{"formula": "Rb2CaThSe4", "sg": "#10", "case": "V_Rb (q = 0) (site 1 of 2), vs. pure elements, 32 atoms/cell", "xc": "HSE", "remark": "doubtful: it includes the strain energy of another functional's geometry", "formation enthalpy [eV]": 3.60}
{"formula": "Fr2AgBiCl6", "sg": "Fm-3m", "case": "neutral Fr vacancy, 30-atom cell, from the pure elements", "xc": "r2SCAN+D4", "remark": "doubtful: it includes the strain energy of another functional's geometry", "formation enthalpy [eV]": 4.99}
{"formula": "Sr2ZnIn2", "sg": "#12", "case": "V_Zn (q = 0), vs. pure elements, 30 atoms/cell", "xc": "MACE-MPA-0 (machine-learned potential)", "formation enthalpy [eV]": 1.03}
{"formula": "WMo8", "sg": "I4/mmm", "case": "neutral Mo vacancy (next to 8 Mo), 27-atom cell, W-rich", "xc": "GGA-PBEsol", "remark": "doubtful", "formation enthalpy [eV]": 3.13}
{"formula": "Sc2Zn2Sn", "sg": "#127", "case": "Sc_Zn (q = 0), vs. pure elements, 30 atoms/cell", "xc": "PET-OMat-S (machine-learned potential)", "formation enthalpy [eV]": 1.64}
{"formula": "Ti4ZnN2", "sg": "#63", "case": "V_Ti (q = 0) (3-fold site), vs. pure elements, 42 atoms/cell", "xc": "SevenNet-l3i5 (machine-learned potential)", "formation enthalpy [eV]": 2.50}
{"formula": "CoNi3Cu2Al6", "sg": "#38", "case": "V_Ni (q = 0) (site 1 of 3), vs. pure elements, 24 atoms/cell", "xc": "PET-OMat-S (machine-learned potential)", "formation enthalpy [eV]": 1.28}
{"formula": "Ca2Pt3InAl4", "sg": "#115", "case": "Ca_i (q = 0), vs. pure elements, 30 atoms/cell", "xc": "r2SCAN+SOC", "remark": "doubtful: it includes the strain energy of another functional's geometry", "formation enthalpy [eV]": 2.45}
{"formula": "AlAsSe3", "sg": "C2/m", "case": "neutral Al vacancy, 30-atom cell, from the pure elements", "xc": "r2SCAN+D3(BJ)", "formation enthalpy [eV]": 3.61}
{"formula": "BaCaCuAl", "sg": "#160", "case": "V_Cu (q = 0), vs. pure elements, 28 atoms/cell", "xc": "r²SCAN", "formation enthalpy [eV]": 0.95}
{"formula": "RbAlSbH", "sg": "#160", "case": "V_Sb (q = 0), vs. pure elements, 32 atoms/cell", "xc": "r²SCAN", "remark": "doubtful", "formation enthalpy [eV]": 3.56}
{"formula": "ZrPtIn5", "sg": "#123", "case": "C_i (q = 0), vs. pure elements, 28 atoms/cell", "xc": "PET-OMat-S (machine-learned potential)", "formation enthalpy [eV]": 2.76}
{"formula": "La2PtZn3Ga4", "sg": "#115", "case": "Zn_La (q = 0), vs. pure elements, 30 atoms/cell", "xc": "HSE", "remark": "doubtful: it includes the strain energy of another functional's geometry", "formation enthalpy [eV]": 3.75}
{"formula": "InGa3Al2N6", "sg": "#3", "case": "V_N (q = 0) (next to 1 Al, 2 Ga and 1 In), vs. pure elements, 24 atoms/cell", "xc": "AM05", "remark": "doubtful: it includes the strain energy of another functional's geometry", "formation enthalpy [eV]": 3.55}
{"formula": "CaZr2Pd9", "sg": "#123", "case": "V_Zr (q = 0), vs. pure elements, 24 atoms/cell", "xc": "optPBE-vdW", "remark": "doubtful: it includes the strain energy of another functional's geometry", "formation enthalpy [eV]": 4.71}
{"formula": "In2GeSiO7", "sg": "#8", "case": "Si_Ge (q = 0), vs. pure elements, 44 atoms/cell", "xc": "r²SCAN", "formation enthalpy [eV]": -3.68}
{"formula": "ordered InAs0.2Sb0.8", "sg": "#8", "case": "V_Sb (q = 0) (site 1 of 4), vs. pure elements, 30 atoms/cell", "xc": "LDA", "remark": "doubtful: it includes the strain energy of another functional's geometry", "formation enthalpy [eV]": 2.65}
{"formula": "La2RhNiB2N2", "sg": "P-4m2", "case": "neutral N vacancy, 32-atom cell, from the pure elements", "xc": "r2SCAN+rVV10", "formation enthalpy [eV]": 3.53}
{"formula": "NaCuZr2F11", "sg": "#2", "case": "V_F (q = 0) (site 5 of 6), vs. pure elements, 30 atoms/cell", "xc": "r²SCAN", "formation enthalpy [eV]": 4.80}
{"formula": "K2NaSbCl6", "sg": "#146", "case": "V_K (q = 0) (site 1 of 2), vs. pure elements, 30 atoms/cell", "xc": "PET-OMat-S (machine-learned potential)", "formation enthalpy [eV]": 3.96}
{"formula": "NaSr4B3N6", "sg": "#229", "case": "Sr_i (q = 0), vs. pure elements, 28 atoms/cell", "xc": "GGA-PBEsol", "formation enthalpy [eV]": 5.14}
{"formula": "TiNbMo2Al12", "sg": "I4/mmm", "case": "neutral Nb-on-Al antisite (next to 8 Al and 4 Mo), 32-atom cell, from the pure elements", "xc": "r²SCAN", "formation enthalpy [eV]": 0.64}
{"formula": "Zr6AlTe2", "sg": "#157", "case": "Zr_Te (q = 0), vs. pure elements, 27 atoms/cell", "xc": "PET-OMAD-S (machine-learned potential)", "formation enthalpy [eV]": 3.37}
{"formula": "Pd5Cu2Sb", "sg": "#69", "case": "V_Pd (q = 0) (site 1 of 3), vs. pure elements, 32 atoms/cell", "xc": "HSE", "remark": "doubtful: it includes the strain energy of another functional's geometry", "formation enthalpy [eV]": 0.99}